DFT results

According to r2SCAN meta-GGA, a Ni interstitial defect (Ni$_{\mathrm{i}}$) in zinc-blende BP (F-43m) (net charge: +1, unpaired electrons: 1) (remark: sensitive to a small gap between the defect's levels) has a minimum principal value of the onsite force-constant tensor Φ$_{ii}$ of the nickel atom of 7.0 eV/Å², an on-site force constant of Ni along the intermediate principal axis of 7.0 eV/Å² and an on-site force constant of Ni along the stiffest direction of 8.3 eV/Å².